bare W(110), reaction Hf(NMe2)4 → Hf(NMe2)3* + NMe2* (Hf(NMe2)4 = tetrakis(dimethylamido)hafnium) at a full inhibitor layer of diethyl disulfide (bound by Et2S2 → 2 C2H5S*; 2.7 per nm²), 1.48 nm² cell, gas at 10 Pa / transition-state theory on r2SCAN+rVV10 (remark: not checked against measurements; from a constrained structure, not a true saddle; the inhibitors move aside, over an unknown barrier; the top is only an upper limit; the top may be a constrained point on the way into the layer; with estimated vibrations) / log10 A (s⁻¹), reaction from the adsorbed state, 250 °C 8.5
bare TiN(100), reaction [C6H5O]* + MoCl5 → Cl* + [C6H5O]MoCl4 at a full inhibitor layer of phenol (bound by phenol → C6H5O* + ½ H2; 5.6 per nm²), 1.78 nm² cell, gas at 10 Pa / transition-state theory on r2SCAN+rVV10 (remark: not checked against measurements; from a constrained structure, not a true saddle; its electronic state is in doubt; the adsorbed precursor is ionized, so this holds only at about one per cell; with estimated vibrations) / log10 A (s⁻¹), reaction from the adsorbed state, 400 °C 10.8 / log10 of the rate constant from the adsorbed state in s⁻¹ at 400 °C -35.9
bare Ru(0001), reaction HfCp2Me2 → C12H15Hf* + H* (by C-H scission; HfCp2Me2 = bis(cyclopentadienyl)dimethylhafnium) at a full inhibitor layer of acetic acid (bound by AcOH → C2H3O2* + ½ H2; 7.6 per nm²), 1.57 nm² cell, gas at 10 Pa / transition-state theory on r2SCAN+rVV10 (remark: not checked against measurements; a surface atom is drawn up, over an unknown barrier; from a constrained structure, not a true saddle; the inhibitors move aside, over an unknown barrier; with estimated vibrations) / log10 A (s⁻¹), reaction from the adsorbed state, 250 °C 10.6 / log10 of the rate constant from the adsorbed state in s⁻¹ at 250 °C -45.6
a-HfO2 (6.7 OH/nm²), reaction O-H* + HfCp(NMe2)3 → O-Hf(C5H5)(NMe2)2* + HNMe2 (HfCp(NMe2)3 = (cyclopentadienyl)tris(dimethylamido)hafnium) at a full inhibitor layer of 1-octanethiol (bound by OctSH + OH* → C8H17S* + H2O; 4.2 per nm²), surface cell area 1.19 nm², p = 10 Pa / transition-state theory on r2SCAN+rVV10 (remark: not checked against measurements; from a constrained structure, not a true saddle; one patch of a glass that a learned potential made; with estimated vibrations) / log10 A (s⁻¹), reaction from the adsorbed state, 250 °C 8.1 / log10 of the rate constant from the adsorbed state in s⁻¹ at 250 °C -112.9
clean copper (111) surface, reaction [C6H6N]* + AlEt3 → Et* + [C6H6N]AlEt2 (AlEt3 = triethylaluminium) at a full inhibitor layer of aniline (bound by aniline → C6H6N* + ½ H2; 5.4 per nm²), less one molecule per cell,, surface cell area 1.48 nm², p = 10 Pa / transition-state theory on r2SCAN+rVV10 (remark: not checked against measurements; a lower path may exist; from a constrained structure, not a true saddle; with estimated vibrations) / log10 A (s⁻¹), reaction from the adsorbed state, 250 °C 11.7 / log10 of the rate constant from the adsorbed state in s⁻¹ at 250 °C -11.8